DFT results

## Li3Y4AgSe2S6 (C2/m, #12)
DFT (r2SCAN) results
density: 4.02 g/cm³
cohesive energy: 4.86 eV/atom

## Sc3Cu2ZnN (Fd-3m)
DFT (PBEsol) results
density: 5.62 g/cm³
energy above competing phases: 6 meV/atom
states at Fermi level: 0.81 per eV per atom

## L12 NbCo3 (Pm-3m)
DFT (r2SCAN) results
density: 9.43 g/cm³
cohesive energy: 5.16 eV/atom
states at Fermi level: 0.672 per eV per atom

## bismuth orthoborate (P2_1/c, #14)
DFT (r2SCAN) results
density: 6.78 g/cm³
energy above competing phases: 0 meV/atom
cohesive energy: 5.38 eV/atom

## titanium cadmium lead boride (Ti10Cd2PbB16) (P3m1, #156)
DFT (r2SCAN) results
density: 5.94 g/cm³
energy above competing phases: 17 meV/atom
cohesive energy: 6.13 eV/atom
states at Fermi level: 0.22 per eV per atom

## Sr3AlHfTaO9 (P3c1, #158)
DFT (r2SCAN) results
density: 7.04 g/cm³
energy above competing phases: 19 meV/atom
cohesive energy: 6.70 eV/atom

## Rb-Sr-Ca compound Rb2Sr2Ca5 (Cmcm, #63)
r2SCAN+rVV10 results
density: 1.78 g/cm³
energy above competing phases: 31 meV/atom
cohesive energy: 1.82 eV/atom
states at Fermi level: 1.02 per eV per atom

## cesium scandium telluride (CsSc16Te20) (P-6m2, #187)
r2SCAN+rVV10 results
density: 4.85 g/cm³
energy above competing phases: 48 meV/atom
cohesive energy: 4.60 eV/atom
states at Fermi level: 0.30 per eV per atom

## iridium indium nitride (Ir3InN) (Pm-3m, #221)
DFT (r2SCAN) results
density: 16.61 g/cm³
cohesive energy: 5.20 eV/atom
states at Fermi level: 0.926 per eV per atom

## Sc-Fe-Co compound ScFe4Co3 (P4/mmm, #123)
DFT (r2SCAN) results
density: 7.29 g/cm³
energy above competing phases: 117 meV/atom
cohesive energy: 4.72 eV/atom
states at Fermi level: 0.22 per eV per atom

## La15TcO16Se4S8 (Pm, #6)
DFT (r2SCAN) results
density: 5.57 g/cm³
energy above competing phases: 78 meV/atom
cohesive energy: 6.25 eV/atom

## nickel hafnium oxide (NiHf15O32) (P1, #1)
DFT (r2SCAN) results
density: 9.85 g/cm³
energy above competing phases: 38 meV/atom
cohesive energy: 7.56 eV/atom

## Cs4La7Th5Ge10Se14 (P3m1, #156)
DFT (r2SCAN) results
density: 6.06 g/cm³
energy above competing phases: 129 meV/atom
cohesive energy: 4.84 eV/atom
states at Fermi level: 0.14 per eV per atom

## ordered MgTe0.75S0.25 (Pmm2, #25)
r2SCAN+rVV10 results
density: 3.51 g/cm³
energy above competing phases: 44 meV/atom
cohesive energy: 3.38 eV/atom

## Ba12Ru2O15 (C2/m)
DFT (r2SCAN) results
density: 6.22 g/cm³
energy above competing phases: 11 meV/atom
cohesive energy: 5.28 eV/atom
states at Fermi level: 0.04 per eV per atom

## Co-Pt compound CoPt (Cmcm, #63)
DFT (r2SCAN) results
density: 15.83 g/cm³
energy above competing phases: 26 meV/atom
cohesive energy: 5.32 eV/atom
states at Fermi level: 0.61 per eV per atom
lab value: CoPt (phase not stated): density = 15.7 g/cm³ (X-ray density)